{"compound": "InAuNiSn", "space_group": "C2/m", "system": "(010) surface, 4.1 Å film", "method": "SOGGA", "work function [eV]": 4.26}
{"compound": "(0 0 1)-oriented MgAu6Zn5 surface", "space_group": "Immm, #71", "system": "19.7 Å film", "method": "DFT-PBEsol", "work function [eV]": 4.91}
{"compound": "(1 0 0)-oriented ZrTiSn surface", "space_group": "I4/mmm, #139", "system": "7.9 Å film", "method": "DFT-PBEsol", "work function [eV]": 4.05}
{"compound": "CaLa2P", "system": "(11-20) film, about 8 Å thick (on the ordered crystal's own axes), with Sr for the outermost Ca", "method": "DFT-PBEsol", "work function [eV]": 2.72}